Calculated properties

Task: estimate the AM05 result for CsInBiH (P3m1).
Answer: compression modulus 18 GPa

Task: estimate the PBEsol result for Ti4TaN4 (I4/m).
Answer: compression modulus 271 GPa

Task: estimate the PBEsol result for BaAg2BiAs (P4/nmm).
Answer: compression modulus 61 GPa

Task: estimate the PBEsol result for PtPd4Se8 (R-3m).
Answer: compression modulus 52 GPa

Q: What does SevenNet-0 (machine-learned potential) give for YZrBi (I4/mmm)?
A: The compression modulus is 59 GPa.

Q: What does PBEsol give for TaNb5Co7 (R3m)?
A: The compression modulus is 241 GPa.

Q: What does MACE-MPA-0 (machine-learned potential) give for Ca2LaZn2Ga2 (R-3m)?
A: The compression modulus is 20 GPa.

Task: estimate the SevenNet-l3i5+D3(BJ) (machine-learned potential) result for PtS2Cl2 (C2/m) (remark: doubtful: it relaxed to a cell whose proportions differ from the given one's by over 8%).
Answer: compression modulus 32 GPa

Task: estimate the PBEsol result for AgSn2As3 (Cc).
Answer: compression modulus 57 GPa

Q: What does PBEsol give for BaEuCu2Ga4 (Amm2)?
A: The compression modulus is 57 GPa.

Task: estimate the PET-OMAD-S (machine-learned potential) result for ordered Mg0.25Cd0.25Zn0.5S (I-42m).
Answer: compression modulus 66 GPa

Task: estimate the MACE-MPA-0 (machine-learned potential) result for Sr3TiAl2O9 (P-3m1).
Answer: compression modulus 157 GPa

Q: What does MACE-MPA-0 (machine-learned potential) give for Cs3KTa3BiO12 (R-3m)?
A: The compression modulus is 99 GPa.

Q: What does PBEsol give for Ba3Os2RuRh3P6 (F222)?
A: The compression modulus is 103 GPa.

Q: What does PET-MAD-S 1.6 (machine-learned potential) give for SrAgCu2Sb2 (P-3m1)?
A: The compression modulus is 61 GPa.

Task: estimate the MACE-MPA-0 (machine-learned potential) result for Co3PdFe (Cmcm).
Answer: compression modulus 167 GPa

Task: estimate the MACE-MPA-0 (machine-learned potential) result for Li2Cd2In2Te5Se (P1).
Answer: compression modulus 28 GPa

Task: estimate the PET-OMat-S (machine-learned potential) result for Sn5Ge7 (Cm).
Answer: compression modulus 47 GPa

Q: What does r2SCAN give for Sr3Fe2SnO9 (P-3m1)?
A: The compression modulus is 168 GPa.

Q: What does PET-OMat-S (machine-learned potential) give for CoPdNi2 (I-4m2)?
A: The compression modulus is 172 GPa.

Q: What does SevenNet-0 (machine-learned potential) give for K2IrBr6 (C2/m) (remark: doubtful: the cell is unstable against strain in DFT)?
A: The compression modulus is 9 GPa.

Task: estimate the MACE-MPA-0 (machine-learned potential) result for Mg4Pd5Bi (P4/mmm).
Answer: compression modulus 89 GPa

Q: What does Stillinger-Weber (force field) give for ordered Cd0.6Hg0.4Se0.2Te0.8 (R3m)?
A: The compression modulus is 44 GPa.

Q: What does PET-OMat-S (machine-learned potential) give for MgBePbGeP4 (I-4)?
A: The compression modulus is 63 GPa.

Task: estimate the PBEsol result for AgCuSb (I4/mmm).
Answer: compression modulus 93 GPa

Q: What does SevenNet-l3i5 (machine-learned potential) give for Ba3FeNb2O9 (P-3m1)?
A: The compression modulus is 127 GPa.

Q: What does MACE-MPA-0 (machine-learned potential) give for Pd5Ag (C2/m)?
A: The compression modulus is 131 GPa.

Task: estimate the PBEsol result for Hf2GaN (P63/mmc).
Answer: compression modulus 171 GPa

Q: What does r2SCAN give for LaMn6Sn4Ge2 (P6/mmm) (remark: doubtful)?
A: The compression modulus is 56 GPa.

Task: estimate the MACE-MPA-0 (machine-learned potential) result for SrCa5HfO8 (Immm).
Answer: compression modulus 100 GPa

Task: estimate the MACE-MPA-0 (machine-learned potential) result for SrPbCu4O6 (C2/m).
Answer: compression modulus 82 GPa

Task: estimate the PBEsol result for ordered Mg0.25Cd0.5Zn0.25O (C2/m).
Answer: compression modulus 156 GPa